* tetragonal Heusler GaMnPt₂: DFT-r2SCAN Pt 5d PDOS per atom integrated over occupied states 9.0, E_F-referenced center of mass of the occupied Pt 5d partial DOS -4.04 eV, Mn 3d PDOS per atom integrated over occupied states 5.5, E_F-referenced center of mass of the occupied Mn 3d partial DOS -3.21 eV, Ga 4s PDOS per atom integrated over occupied states 1.2, E_F-referenced center of mass of the occupied Ga 4s partial DOS -7.78 eV
* AuNb₈ (I4/mmm): DFT-r2SCAN K_0 183 GPa
* Na₃Fr₂H₅ (C2/m): DFT-r2SCAN avg. Bader charge (Fr) 0.75 e, avg. Bader charge (Na) 0.82 e, avg. Bader charge (H) -0.79 e
* VNbO₄ (P2₁/c): r2SCAN+U formation energy -2.83 eV/atom
* NbTi₅O₁₂ (C2/m): r2SCAN+U plasma frequency 1.69 eV, root mean square (RMS) electron velocity on the Fermi surface 1.99 ×10⁵ m/s, product of resistivity and mean free path 37.5 ×10⁻¹⁶ Ω m², ħω_p,min 1.51 eV, plasma frequency along the direction where it is highest 1.79 eV, figure of merit ρλ along the optimal transport axis 32.9 ×10⁻¹⁶ Ω m²
* AlAg₃Ca₂ (P6₃/mmc): DFT-r2SCAN modulus of elasticity in shear 30.5 GPa, Young modulus 78.6 GPa, Poisson ratio (ν) 0.29, density ρ 5.55 g/cm^3, K 62.7 GPa, universal anisotropy factor A_U 0.11
* NiLaAs₂ (P4/nmm): DFT-r2SCAN volume per atom 20.5 Å^3/atom
* LiNa₂F₃ (Immm): DFT-r2SCAN shortest Li–F distance 2.09 Å, shortest Na–F distance 2.20 Å
* Fr₅H₃I₂ (C2/m): r2SCAN+rVV10 energy above the hull (EAH) 37 meV/atom, density ρ 5.20 g/cm^3, SOC-corrected formation energy -0.795 eV/atom
* Ca4Sn2N (I41/amd): DFT-r2SCAN unscreened Drude ħω_p 1.92 eV, lowest bare plasma energy over all polarisations 1.77 eV, lowest plasmon excitation energy 11.70 eV, solar absorptance at zero transmittance 58 %, visible light transmission (VLT) through a 10 nm film 28 %, width of the energy range where the principal components of Re ε differ in sign 0.00 eV
* ordered Ta₁.₅Nb₀.₅Ru (Cmmm): DFT-r2SCAN Ta 5d PDOS per atom integrated over occupied states 3.8, E_F-referenced center of mass of the occupied Ta 5d partial DOS -2.97 eV, Nb 4d PDOS per atom integrated over occupied states 4.5, E_F-referenced center of mass of the occupied Nb 4d partial DOS -2.22 eV, Ru 4d PDOS per atom integrated over occupied states 7.3, E_F-referenced center of mass of the occupied Ru 4d partial DOS -3.45 eV
* C₁₀H₁₄CdN₈O₂ (P1̄): r2SCAN+rVV10 shortest C–H distance 1.09 Å, shortest C–N distance 1.17 Å, shortest C–O distance 1.25 Å, shortest Cd–N distance 2.29 Å
* TlUAs₂O₈ (P3̄m1): DFT-HSE06 theoretical direct band gap 3.64 eV
* Ga₆PdCa₂ (C2/m): DFT-r2SCAN Fermi-level density of states 0.32 per eV per atom
* VMnGa (P63/mmc): DFT-r2SCAN μ_0M_s 0.45 T, spin polarisation at the Fermi level 29 %
* Pd4Cu3Te (Fmmm): DFT-r2SCAN plasma frequency 4.71 eV, root mean square (RMS) electron velocity on the Fermi surface 5.51 ×10⁵ m/s, product of resistivity and mean free path 13.0 ×10⁻¹⁶ Ω m², ħω_p,min 3.71 eV, plasma frequency along the direction where it is highest 5.66 eV, figure of merit ρλ along the optimal transport axis 9.28 ×10⁻¹⁶ Ω m²
* CrPb₄Sb₃O₁₃ (R3m): DFT-HSE06 theoretical bandgap energy 1.90 eV
* Sc2HfGa6 (P6/mmm): DFT-r2SCAN volume per atom 17.2 Å^3/atom
* BeNiLa₂I (P6̄m2): r2SCAN+rVV10 absorption cross section per particle volume (C_abs/V) for a small sphere immersed in water, 400 to 700 nm 22 μm²/μm³, absorption cross section per particle volume (C_abs/V) for a small sphere immersed in water, 700 to 1350 nm 6.4 μm²/μm³
* Ba4AlP4 (P42/nmc): r2SCAN+rVV10 V_zz at the Ba nucleus 4.86 ×10²¹ V/m², EFG asymmetry parameter η at the Ba site 0.83, modulus of the barium nuclear quadrupole coupling e²Qq/h 27.7 MHz, highest zero-field quadrupole resonance frequency of the Ba nuclei 15.4 MHz, V_zz at the Al nucleus 0.37 ×10²¹ V/m², EFG asymmetry parameter η at the Al site 0.00
* CuPt₂Hf (Pmmn): DFT-r2SCAN real permittivity ε′ at 633 nm 1.7, imaginary part of the dielectric function at 633 nm 22
* AgPtPd₁₄ (Amm2): DFT-r2SCAN Pt spin moment magnitude (with SOC) 0.36 μ_B, net spin magnetisation including spin-orbit coupling 5.15 μB per formula unit
* PdCs₂BrCl₅ (I4mm): r2SCAN + SOC energy separation of the spin-split valence bands 0.00 meV, conduction-band spin splitting Δ_c 0.00 meV
* Zn₁₆NiSc₂ (R3m): DFT-r2SCAN ε_2 at 0.5 eV excluding the intraband (Drude) term 130, ε_2 at 0.75 eV excluding the intraband (Drude) term 65, ε_2 at 1 eV excluding the intraband (Drude) term 37, ε_2 at 1.25 eV excluding the intraband (Drude) term 27, ε_2 at 1.5 eV excluding the intraband (Drude) term 22, ε_2 at 2 eV excluding the intraband (Drude) term 21